DFT results

| formula | space group | case | theory | remark | result |
|---|---|---|---|---|---|
| W5S6 | P-31c, No. 163 | in the Cr5S6 lattice | r²SCAN | - | DOS near EF (about ±0.4 eV) 0.790 states/eV per atom |
| CrCu3 | Pmmn | -2% biaxial strain in the (001) plane | r²SCAN | - | net spin moment 0.0 μB/atom |
| FeCoPd2 | P3m1 | - | SevenNet-l3i5 (machine-learned potential) | without LO-TO splitting | top zone-centre optical mode 353 cm⁻¹ |
| HfTiFe3As2 | R3m | - | HSE06 | doubtful: two programs disagree under PBEsol | optical constant n at 589 nm 5.577; 589 nm extinction coefficient 0.433; 193 nm extinction coefficient 2.366 |
| ruthenium monoboride | P-6m2, No. 187 | at a pressure of 3 GPa | r²SCAN | - | DOS near EF (about ±0.2 eV) 0.256 states/eV per atom; average Fermi velocity 7.087 10⁵ m/s |
| Zr6O3N | R3, No. 146 | - | optPBE-vdW | - | DOS near EF (about ±0.4 eV) 0.414 states/eV per atom |
| Y2CoIn8 | P4/mmm, No. 123 | in the Sc2CoIn8 lattice | r²SCAN | - | C33 154.6 GPa; C44 43.09 GPa; Poisson's ratio (Hill) 0.287; longitudinal sound velocity vl (polycrystalline) 4.340 km s⁻¹; transverse wave speed cT in a polycrystalline solid 2.373 km s⁻¹; θD from the mean sound velocity 283.1 K |
| Ni5CuGa4 | P4/mmm, No. 123 | - | r²SCAN | - | a-axis lattice constant 2.879 angstrom; c 14.13 angstrom; theoretical density 9.014 g/cm^3; average distance from each atom to its closest neighbor 2.469 angstrom; shortest bond length from Ni to its first coordination sphere 2.435 angstrom; maximum distance from Ni to its first-shell neighbors 2.891 angstrom |
| stannic oxide | - | 2D form | HSE06@PBE | - | electron affinity 5.4 eV |
| C5H10N2Te2 | C2/c | at 2 GPa | HSE06+D3(BJ) | - | calculated band gap 1.9 eV |
| CrPt3 | P63/mmc, No. 194 | parallel (FM) spin order | PBEsol | - | a-axis lattice constant 5.453 angstrom; c 4.461 angstrom; theoretical density 18.42 g/cm^3; average distance from each atom to its closest neighbor 2.707 angstrom |
| Nb3Ga4 | Immm, No. 71 | - | rMS-RPBEl | - | calculated band gap 0.0 eV |